Simulation summary

Sr$_2$CsSbO$_5$ in No. 71 by MACE-MPA-0 (machine-learned potential) → V/N 17.1 A^3/atom
WAlO4 in Pmmm by HSE (remark: doubtful: it includes the strain energy of another functional's geometry) → ΔH$_f$ -2.27 eV atom⁻¹
Ca6PdBi2 in P-62m by GGA-PBEsol (remark: without LO-TO splitting) → ω$_{max}$(Γ) 221 cm⁻¹
Ti3MoPt in Cmcm, (001) surface, 6.6 Å film by r2SCAN+SOC (remark: doubtful: it includes the strain energy of another functional's geometry) → surface energy 2.31 J/m^2